We ran r2SCAN on the (010) surface of Ba2BiTaO6 (C2/m) (9.1 Å film) and found that its average nearest-neighbor distance ⟨d$_{NN}$⟩ is 2.143 Å, its distance between the top and bottom atomic planes of the slab is 8.465 Å and its minimum interatomic distance is 1.872 Å. When the Au$_{2}$Ag(010) surface (Immm) (thickness t = 4.1 Å) is calculated with PBEsol, the average nearest-neighbor distance ⟨d$_{NN}$⟩ is 2.812 Å, the distance between the top and bottom atomic planes of the slab is 2.141 Å and the minimum interatomic distance is 2.795 Å. We ran PBEsol on the (110) surface of VCo2Al (Fm-3m) (6.0 Å film) and found that its average nearest-neighbor distance ⟨d$_{NN}$⟩ is 2.385 Å, its distance between the top and bottom atomic planes of the slab is 4.352 Å and its minimum interatomic distance is 2.338 Å. When the GaBSb$_{2}$(11$\bar{2}$0) surface (P3m1) (thickness t = 7.9 Å) is calculated with PBEsol, the average nearest-neighbor distance ⟨d$_{NN}$⟩ is 2.339 Å, the distance between the top and bottom atomic planes of the slab is 7.064 Å and the minimum interatomic distance is 2.214 Å. When the ordered Hf$_{0.5}$Zr$_{0.5}$Si(010) surface (Pmc2$_{1}$) (thickness t = 10.6 Å) is calculated with PBE, the average nearest-neighbor distance ⟨d$_{NN}$⟩ is 2.574 Å, the distance between the top and bottom atomic planes of the slab is 9.517 Å and the minimum interatomic distance is 2.423 Å. When the InGa$_{2}$SbAs$_{2}$(11$\bar{2}$0) surface (P3m1) (thickness t = 8.4 Å) is calculated with LDA, the average nearest-neighbor distance ⟨d$_{NN}$⟩ is 2.484 Å, the distance between the top and bottom atomic planes of the slab is 7.040 Å and the minimum interatomic distance is 2.410 Å. When the (11-20) surface of PbCdTe2 (R-3m) (4.4 Å film) is calculated with PBEsol, the average nearest-neighbor distance ⟨d$_{NN}$⟩ is 2.824 Å, the distance between the top and bottom atomic planes of the slab is 2.446 Å and the minimum interatomic distance is 2.776 Å. We ran PBEsol on the (110) surface of NiCu (C2/m) (9.5 Å film) and found that its average nearest-neighbor distance ⟨d$_{NN}$⟩ is 2.398 Å, its distance between the top and bottom atomic planes of the slab is 8.554 Å and its minimum interatomic distance is 2.333 Å. When the (10-10) surface of TaVC2 (R-3m) (4.4 Å film) is calculated with PBEsol, the average nearest-neighbor distance ⟨d$_{NN}$⟩ is 2.015 Å, the distance between the top and bottom atomic planes of the slab is 4.051 Å and the minimum interatomic distance is 1.929 Å. We ran PBE on a (010)-cut slab of iron diantimonide (approx. thickness 13 Å, Sn instead of the outermost Sb) and found that its average nearest-neighbor distance ⟨d$_{NN}$⟩ is 2.548 Å, its vertical distance between the top and bottom atoms is 11.25 Å and its nearest-neighbour distance from a substitution site to the rest of the slab is 2.542 Å. We ran rev-vdW-DF2 on a 2D slab of boron nitride (Fmm2) (1L) and found that its average nearest-neighbor distance ⟨d$_{NN}$⟩ is 1.450 Å, its vertical distance between the top and bottom atoms is 0.000 Å and its lattice parameter a is 2.512 Å. We ran r2SCAN+rVV10 on a 2D slab of tin monoxide (Pmn2$_{1}$) (1L) and found that its average nearest-neighbor distance ⟨d$_{NN}$⟩ is 2.120 Å, its vertical distance between the top and bottom atoms is 2.663 Å, its lattice parameter a is 3.338 Å and its unit cell dimension b is 3.903 Å. When a sheet of In3GaTe2Se2 (Cm) (2 layers) is calculated with PBE+D3(BJ), the average nearest-neighbor distance ⟨d$_{NN}$⟩ is 2.651 Å, the vertical distance between the top and bottom atoms is 14.24 Å and the average interlayer spacing is 8.575 Å. We ran PBE on the Co$_{2}$SbAsS$_{2}$(001) surface (P2$_{1}$) (thickness t = 5.7 Å) and found that its average nearest-neighbor distance ⟨d$_{NN}$⟩ is 2.255 Å, its distance between the top and bottom atomic planes of the slab is 4.228 Å and its minimum interatomic distance is 2.164 Å. When the Li$_{2}$GaPTe(110) surface (P4/mmm) (thickness t = 5.1 Å) is calculated with PBE, the average nearest-neighbor distance ⟨d$_{NN}$⟩ is 2.560 Å, the distance between the top and bottom atomic planes of the slab is 3.033 Å and the minimum interatomic distance is 2.407 Å. We ran r2SCAN+D3(BJ) on a 2D slab of 1T-vanadium disulfide (P$\bar{3}$m1) (N = 2 layers) and found that its average nearest-neighbor distance ⟨d$_{NN}$⟩ is 2.336 Å, its vertical distance between the top and bottom atoms is 8.711 Å and its average interlayer spacing is 5.807 Å. We ran r2SCAN on the (100) surface of Cd2ZnS2Se (I-4m2) (4.1 Å film) and found that its average nearest-neighbor distance ⟨d$_{NN}$⟩ is 2.384 Å, its distance between the top and bottom atomic planes of the slab is 4.136 Å and its minimum interatomic distance is 2.242 Å. When the ordered InP$_{0.5}$As$_{0.5}$(110) surface (I$\bar{4}$2d) (thickness t = 4.2 Å) is calculated with PBEsol, the average nearest-neighbor distance ⟨d$_{NN}$⟩ is 2.516 Å, the distance between the top and bottom atomic planes of the slab is 2.806 Å and the minimum interatomic distance is 2.483 Å. We ran PBEsol on the (11-20) surface of KBrF6 (R-3) (7.6 Å film) and found that its average nearest-neighbor distance ⟨d$_{NN}$⟩ is 1.985 Å, its distance between the top and bottom atomic planes of the slab is 6.927 Å and its minimum interatomic distance is 1.835 Å. When the ordered NiGe$_{0.5}$Si$_{0.5}$(110) surface (Pmm2) (thickness t = 4.6 Å) is calculated with PBE, the average nearest-neighbor distance ⟨d$_{NN}$⟩ is 2.349 Å, the distance between the top and bottom atomic planes of the slab is 2.663 Å and the minimum interatomic distance is 2.312 Å. When the (010) surface of FeB-type HfSi (Pnma) (9.4 Å film) is calculated with PBEsol, the average nearest-neighbor distance ⟨d$_{NN}$⟩ is 2.531 Å, the distance between the top and bottom atomic planes of the slab is 7.661 Å and the minimum interatomic distance is 2.414 Å. When the SnGeSb$_{2}$Te$_{5}$(010) surface (Cm) (thickness t = 9.3 Å) is calculated with PBE, the average nearest-neighbor distance ⟨d$_{NN}$⟩ is 2.884 Å, the distance between the top and bottom atomic planes of the slab is 6.879 Å and the minimum interatomic distance is 2.723 Å. We ran r2SCAN on the ZnCd$_{2}$Se$_{2}$Te(11$\bar{2}$0) surface (P3m1) (thickness t = 8.8 Å) and found that its average nearest-neighbor distance ⟨d$_{NN}$⟩ is 2.544 Å, its distance between the top and bottom atomic planes of the slab is 6.929 Å and its minimum interatomic distance is 2.387 Å. When a 2D slab of 4H-tin diselenide (N = 5 layers) is calculated with PBE+D3(BJ), the average nearest-neighbor distance ⟨d$_{NN}$⟩ is 2.726 Å, the vertical distance between the top and bottom atoms is 27.31 Å and the average interlayer spacing is 6.030 Å. When the fcc zirconium(001) surface (thickness t = 11.3 Å) is calculated with PBE, the average nearest-neighbor distance ⟨d$_{NN}$⟩ is 3.104 Å, the distance between the top and bottom atomic planes of the slab is 8.790 Å and the minimum interatomic distance is 3.079 Å. When the ordered InAs$_{0.5}$Sb$_{0.5}$(010) surface (Cm) (thickness t = 8.5 Å) is calculated with PBEsol, the average nearest-neighbor distance ⟨d$_{NN}$⟩ is 2.748 Å, the distance between the top and bottom atomic planes of the slab is 6.112 Å and the minimum interatomic distance is 2.650 Å. When the (110) surface of TaC (F-43m) (3.4 Å film) is calculated with r2SCAN, the average nearest-neighbor distance ⟨d$_{NN}$⟩ is 2.005 Å, the distance between the top and bottom atomic planes of the slab is 1.788 Å and the minimum interatomic distance is 2.005 Å. When the rubidium chloride(110) surface (Pm$\bar{3}$m) (thickness t = 11.0 Å) is calculated with PBEsol (remark: doubtful), the average nearest-neighbor distance ⟨d$_{NN}$⟩ is 3.328 Å. When the ordered LiCl$_{0.75}$Br$_{0.25}$(010) surface (C2/m) (thickness t = 3.6 Å) is calculated with PBEsol (remark: doubtful), the average nearest-neighbor distance ⟨d$_{NN}$⟩ is 2.307 Å and the minimum interatomic distance is 2.285 Å. When the fcc titanium(110) surface (thickness t = 5.7 Å) is calculated with PBEsol, the average nearest-neighbor distance ⟨d$_{NN}$⟩ is 2.693 Å, the distance between the top and bottom atomic planes of the slab is 4.047 Å and the minimum interatomic distance is 2.693 Å. We ran rev-vdW-DF2 on a sheet of GeSb2SeTe3 (R3m) (1 layer) and found that its average nearest-neighbor distance ⟨d$_{NN}$⟩ is 2.925 Å, its vertical distance between the top and bottom atoms is 10.88 Å and its lattice parameter a is 4.179 Å. We ran PBEsol on the Ti$_{4}$CN(100) surface (I$\bar{4}$m2) (thickness t = 4.2 Å) and found that its average nearest-neighbor distance ⟨d$_{NN}$⟩ is 2.058 Å, its distance between the top and bottom atomic planes of the slab is 2.396 Å and its minimum interatomic distance is 2.031 Å.